DFT results

DFT-PBEsol gives the (10-10) surface of BaRhPt2Ga4 (space group R-3m) (6.1 Å film) an E_surf of 1.27 J/m2.
DFT-PBEsol predicts that a (100)-oriented Au3BaSi surface (space group I4mm) (4.7 Å film) has a workfunction of 3.43 eV.
r2SCAN+rVV10 gives a (110)-oriented Ta2Mn2O7 surface (space group C2/m) (10.5 Å film) (remark: not the ground state) a largest single-site spin moment (m_max) of 4.318 Bohr magnetons.
DFT-r2SCAN gives a (11-20)-oriented Al2InPSb2 surface (space group P3m1) (8.5 Å film) a conduction band minimum below the vacuum level of 3.99 eV.
AM05 predicts that a (110)-oriented AlRuCrHf surface (space group F-43m) (11.0 Å film) has a magnetic moment per atom of 0.75 μB per atom.
PBEsol+D3(BJ) predicts that GaSb (space group R-3m) has an average DOS within approximately ±0.2 eV of the Fermi level of 0.048 states/eV per atom.
PBEsol+DMFT predicts that a nickel-for-manganese substitution in barium manganese fluoride (space group Cmc2_1) (1 in 4) (remark: not the ground state) has a largest local d moment surviving at long times in the paramagnet of 4.913 Bohr magnetons and a max. d-shell μ_inst of 4.922 Bohr magnetons.
MACE-MPA-0 (machine-learned potential) gives AuNb4SiC2 (space group P-6m2) a second-order elastic constant C44 of 88.12 GPa, a VRH Poisson's ratio of 0.324, a polycrystalline longitudinal elastic wave velocity vl of 5.549 km/s, a transverse acoustic velocity vT in polycrystalline form of 2.833 km/s and an elastic-constant Debye temperature TD of 386.9 K.
PET-OMAD-S+D3(BJ) (machine-learned potential) gives a (110)-oriented Al2GeSe surface (space group I-42d) (10.1 Å film) an E_surf of 0.90 J/m2.
r2SCAN+SOC gives a hafnium-for-niobium substitution in Mo5Nb2Ta (space group I4/mmm) (1 in 8) an average DOS within approximately ±0.4 eV of the Fermi level of 0.589 states/eV per atom.
PET-OMAD-S (machine-learned potential) gives the (100) surface of LaPtAlSi2 (space group I4mm) (13.0 Å film) an E_surf of 1.02 J/m2.
DFT-HSE06 predicts that a film with its surfaces parallel to the (100) planes of ZnEuSbF (about 8 Å thick, with P for the outermost Sb) has a magnetic moment per atom of 1.75 μB per atom.
SevenNet-l3i5 (machine-learned potential) predicts that Hg2Zn2S3Se (space group Pm) has an elastic-constant Debye temperature TD of 199.7 K.
DFT-r2SCAN gives an indium-for-zinc substitution (4-fold site) in Zn3MgBa2Si4 (space group P-4m2) (1 in 12) an average DOS within approximately ±0.4 eV of the Fermi level of 0.215 states/eV per atom.
BEEF-vdW predicts that a (100)-oriented Au3Yb surface (space group Pmmn) (9.9 Å film) (remark: doubtful) has an average DOS within approximately ±0.2 eV of the Fermi level of 0.322 states/eV per atom.
DFT-HSE06 predicts that Ba4Zn2In (space group R-3m) has an average DOS within approximately ±0.2 eV of the Fermi level of 0.749 states/eV per atom.
r2SCAN+D3(BJ) predicts that an isolated sheet of orthorhombic silicon diarsenide (1 layer) has a cleaving energy of 0.34 J/m2.
HSEsol predicts that a (11-20)-oriented Al4RhYGe2 surface (space group R-3m) (4.1 Å film) (remark: doubtful: it includes the strain energy of another functional's geometry) has an E_surf of 1.32 J/m2.
HISS predicts that a (010)-oriented strontium peroxide surface (space group C2/c) (5.7 Å film) has a conduction band minimum below the vacuum level of 0.96 eV.
MACE-MPA-0 (machine-learned potential) predicts that ZrRu2SiGe (space group I4mm) has a heat of formation of -0.59 eV per atom.
DFT-r2SCAN gives a sulfur-for-oxygen substitution (site 2 of 2) in LiC2HO2 (space group P-1) (1 in 16) a ΔE_sub of 3.06 eV.
MACE-MPA-0+D3(BJ) (machine-learned potential) predicts that the neutral lithium interstitial in HfSeH2 (space group R-3m) (32-atom cell, from the pure elements) has a defect formation enthalpy ΔHf of -1.93 eV.
HISS+SOC predicts that the (100) surface of Ca2PtO4 (space group Pbam) (14.3 Å film) has a computed min. direct gap of 2.255 eV.
DFT-r2SCAN gives a film with its surfaces parallel to the (100) planes of ZnAuNi2 (about 8 Å thick (on the ordered crystal's own axes), with Cu for the outermost Au) a magnetic moment per atom of 0.16 μB per atom.
DFT-HSE06 gives Mo substituting for V in Nb2V3Rh (space group P63/mmc) (5.56% Mo) an average DOS within approximately ±0.4 eV of the Fermi level of 0.696 states/eV per atom.
DFT-r2SCAN predicts that the (001) surface of Fe5Ni6Ge (space group Immm) (10.5 Å film) has a workfunction of 4.65 eV.
r2SCAN+SOC gives a (010)-oriented Au6La surface (space group C2/c) (7.8 Å film) (remark: doubtful: it includes the strain energy of another functional's geometry) an E_surf of 0.99 J/m2.
MS1 gives NbMgCaN3 (space group C2) a harmonic mean of the directional hole effective masses of 0.605 mₑ.
DFT-HSE06 predicts that Ca substituting for V in A15 V3Ge (space group Pm-3n) (1 in 24) has a ΔE_sub of 3.73 eV.
DFT-r2SCAN predicts that a (010)-oriented Ni2V4P3 surface (space group Amm2) (5.2 Å film) (remark: doubtful) has a computed bandgap energy of 0.00 eV.
LAK predicts that a rhodium-for-indium substitution in L12 InPt3 (1 in 8) has an average DOS within approximately ±0.4 eV of the Fermi level of 0.821 states/eV per atom.
HISS predicts that a (10-10)-oriented Fe3La2 surface (space group P-3m1) (3.5 Å film) has an average DOS within approximately ±0.2 eV of the Fermi level of 0.348 states/eV per atom, a spin polarisation in the vicinity of the Fermi level of -15.69 % and a largest single-site spin moment (m_max) of 2.761 Bohr magnetons.